Task: estimate the MACE-MPA-0 (machine-learned potential) result for YNbO4 (space group I-4m2).
Answer: minimum optical phonon frequency ω_min at the Γ point (imaginary modes negative) -166.3 cm^-1

Task: estimate the PET-MAD-S 1.6 (machine-learned potential) result for GaO6Pb2Sb (space group P4/mmm) (remark: without LO-TO splitting).
Answer: highest optical phonon frequency at Γ 719 cm^-1